r2SCAN predicts that AsGa (F-43m) (constant hydrostatic P = 8 GPa, tension ∥ [100], other σ_ij relaxed, σ and ε referenced to the state under P alone) has a true tensile stress σ at ε = 15% of 16.5 GPa, a true tensile stress σ at ε = 17.5% of 19.2 GPa, a true tensile stress σ at ε = 20% of 21.6 GPa, a true tensile stress σ at ε = 22.5% of 23.5 GPa and a true tensile stress σ at ε = 25% of 24.8 GPa.
ωB97M-V//ωB97X-D3(BJ) predicts that the gas-phase dissociative electron attachment e⁻ + Ir(thd) → Ir⁻ + thd (thd: 2,2,6,6-tetramethyl-3,5-heptanedionato) (remark: not checked against measurements) has a thermochemical threshold at 0 K of 1.81 eV.
r²SCAN+rVV10 predicts that a C atom (in a molecule with no bond to the surface; bonded to H, 2 C and Ru; one of 5 alike) of intact adsorbed RuCpEt(CO)2 on amorphous SiO2 with 4.1 OH groups/nm² (at a coverage of 0.69/nm²) (remark: one small patch, and a learned potential made the glass; the surface is metastable, as it has a lower form) has a d(C–H) of 1.08 Å, a minimum C–C bond length of 1.42 Å, a maximum bond distance r_max(C–C) of 1.43 Å, a d(C–Ru) of 2.28 Å and a height above the topmost non-hydrogen atom of the adsorbate-free surface of 2.0 Å.
r2SCAN gives an O atom (bonded to 2 In, 1 Ga and 1 Zn at 1.89 to 2.36 Å) in amorphous-phase InGaZnO4 (defect-free quenched configuration #1) (remark: such values missed their lab check; a learned potential made the glass) a C_Q(¹⁷O) of 1.53 MHz and a quadrupolar asymmetry parameter η_Q of 0.62.
rev-vdW-DF2 predicts that Magnéli phase O11Ti6 (P-1) (remark: not checked against measurements; has imaginary modes; its phonons are doubtful; open d shells are described poorly without a U) has a free energy of formation at 200 °C from solid titanium and O2 gas at 1 bar, with harmonic phonons of -2.883 eV/atom, a free energy of formation at 300 °C from solid titanium and O2 gas at 1 bar, with harmonic phonons of -2.824 eV/atom and a free energy of formation at 400 °C from solid titanium and O2 gas at 1 bar, with harmonic phonons of -2.765 eV/atom.
LAK gives Ge4LaRh6 (P-6m2) (r²SCAN geometry) a ballistic conductance per unit area across the (0001) plane of 0.401 ×10¹⁵ S/m², a ballistic conductance per unit area across the (10-10) plane of 0.308 ×10¹⁵ S/m², a ballistic conductance per unit area across the (11-20) plane of 0.310 ×10¹⁵ S/m² and a ballistic conductance per unit area across the (10-11) plane of 0.363 ×10¹⁵ S/m².
HSE06 gives Ca3Ga5 (Cmcm) (r2SCAN structure, axes a < b < c) a ballistic conductance per unit area across the (001) plane of 0.179 ×10¹⁵ S/m², a ballistic conductance per unit area across the (100) plane of 0.340 ×10¹⁵ S/m², a ballistic conductance per unit area across the (010) plane of 0.153 ×10¹⁵ S/m², a ballistic conductance per unit area across the (110) plane of 0.318 ×10¹⁵ S/m², a ballistic conductance per unit area across the (101) plane of 0.330 ×10¹⁵ S/m² and a ballistic conductance per unit area across the (011) plane of 0.165 ×10¹⁵ S/m².
RPBE on rescaled r²SCAN geometries gives interstitial Br in Rh (Fm-3m) (under 1 bar of Br2, if no compound forms) (remark: not checked against measurements; the small cell strains the interstitial, raising its energy) a log10 of the bromine solubility (atoms per host atom) at 100 °C of -98.1, a log10 of the bromine solubility (atoms per host atom) at 400 °C of -56.7 and a log10 of the bromine solubility (atoms per host atom) at 800 °C of -37.5.
harmonic transition-state theory on optB88-vdW//rev-vdW-DF2 gives the reaction Br2* → 2 Br* on Al-terminated Al3Ti(110) (remark: the same calculation in rev-vdW-DF2 missed its lab check on barriers; no saddle, as the path falls straight to the products; a reactant or product has no intact minimum) a log10 of the reverse rate constant in s⁻¹ at 300 °C, per site at unit coverages of -6.7.
r²SCAN on r²SCAN+rVV10 geometries predicts that a free-standing (101) slab of tetragonal (P42/nmc) HfO2 with 8 cation layers (indices referred to a 3.6 × 3.6 × 5.2 Å cell, in-plane lattice parameters optimized, as-cut areas used, clean surfaces) (remark: not checked against measurements) has a parent bulk phase energy with the monoclinic (P21/c) bulk set to zero of 147.5 meV per cation.
rev-vdW-DF2 predicts that SiI3 adsorbed on Cu(111) (remark: some starts fell apart, so it may be short-lived) has a shortest adsorbate-to-substrate I–Cu bond distance of 2.83 Å, a shortest adsorbate-to-substrate Si–Cu bond distance of 2.41 Å and a d(I–Si) in the adsorbate of 2.66 Å.
rev-vdW-DF2 predicts that the band of the C-H stretch of CH2 bonded to C and N (mixed with the symmetric C-H stretch of CH3 bonded to N; the lower in wavenumber of 2 such; 2 modes per cell) at the reacting site after the step Hf(NEtMe)4 → Hf(NEtMe)3* + NEtMe* on clean p(2×2)-reconstructed Si(100) surface with asymmetric dimers (1.2 nm² supercell) (remark: the product may have lower forms) has an intensity-weighted harmonic frequency ΣI_iω_i/ΣI_i of 2822 cm-1.